Computed values

Compound & Space group & Case & Theory & Result \\
\hline
monoclinic Al$_7$BN$_8$ & Cm, monoclinic & point defect Ta$_\text{B}$, chemically ordered alloy & DD-RSH-CAM & distance from the Ta atom to its nearest neighbour, N (charge +2) 1.94 Å; displacement of the Ta atom from the lattice site (charge +2) 0.15 Å; distance from the Ta atom to its nearest neighbour, N (charge +1) 1.98 Å; displacement of the Ta atom from the lattice site (charge +1) 0.29 Å; distance from the Ta atom to its nearest neighbour, N (charge 0) 2.08 Å; displacement of the Ta atom from the lattice site (charge 0) 0.36 Å \\
alpha-Si3N4 & P31c & Ta on Si's site, on the 6c site with 4 N neighbours at a mean 1.74 Å & r2SCAN & distance from the Ta atom to its nearest neighbour, N (charge +1) 1.92 Å; displacement of the Ta atom from the lattice site (charge +1) 0.11 Å; distance from the Ta atom to its nearest neighbour, N (charge 0) 1.96 Å; displacement of the Ta atom from the lattice site (charge 0) 0.15 Å; distance from the Ta atom to its nearest neighbour, N (charge -1) 2.00 Å; displacement of the Ta atom from the lattice site (charge -1) 0.31 Å \\